First-principles data

TaRuN2 (space group P-6) was studied in MACE-MPA-0 (machine-learned potential) (remark: without LO-TO splitting), where its maximum zone-center phonon frequency (no LO-TO splitting) equals 468 cm^-1.
A sheet of SnSe2 (in-plane uniaxial ε = +1.2%, ⊥ shortest lattice translation) was studied in PBE (remark: without LO-TO splitting), where its maximum zone-center phonon frequency (no LO-TO splitting) equals 248 cm^-1.
YScInN3 (space group P3m1) was studied in PBE (remark: without LO-TO splitting), where its maximum zone-center phonon frequency (no LO-TO splitting) equals 574 cm^-1.
Ge2Si (space group I-4m2) (biaxially strained by +2% in the (110) plane, cell otherwise fixed) was studied in r2SCAN (remark: without LO-TO splitting), where its maximum zone-center phonon frequency (no LO-TO splitting) equals 391 cm^-1.